At the r²SCAN level, the Ta–H complex (Ta(Hf)–H(i)) in baddeleyite-type HfO2 (charge 0, C1 symmetry, local vibrational mode: the highest of 3, mainly a stretch of Ta-H) shows a H→D isotope shift of the defect's harmonic vibrational frequency of -560.0 cm⁻¹ and a harmonic isotopic frequency ratio ω_H/ωD (D substituted for the H atom of the defect) of 1.407.

At the r²SCAN level, the Bi–N complex (Bi(Si)–N(i)) in Si (charge 0, Cs symmetry, local vibrational mode: the 3rd highest of 3, mostly of atoms other than the defect's N) shows a harmonic wavenumber shift Δν for ¹⁵N-for-¹⁴N substitution at the defect's nitrogen atom of -0.8 cm⁻¹.

At the r²SCAN level, interstitial N next to interstitial O in 4H-SiC (P63mc) (4H polytype, charge -1, Cs symmetry, local vibrational mode: the 2nd highest of 5) shows a harmonic wavenumber shift Δν for ¹⁵N-for-¹⁴N substitution at the defect's nitrogen atom of -15.5 cm⁻¹, an isotopic shift in harmonic frequency when the defect's ¹⁶O is replaced by ¹⁸O of -3.9 cm⁻¹ and a harmonic wavenumber shift on replacing ¹²C with ¹³C at a neighboring site 1.42 Å from the defect N atom of -14.4 cm⁻¹.

At the r²SCAN level, the C–O complex (C(Si)–O(i)) in alpha-quartz SiO2 (charge 0, C1 symmetry, local vibrational mode: the 5th highest of 5, in a phonon gap) (remark: its lab check passed, but had no case like this; may lie within the host's longitudinal optical band) shows a harmonic isotope shift ν(¹³C) − ν(¹²C) for substitution of the defect C atom of -2.8 cm⁻¹ and an isotopic shift in harmonic frequency when the defect's ¹⁶O is replaced by ¹⁸O of -4.8 cm⁻¹.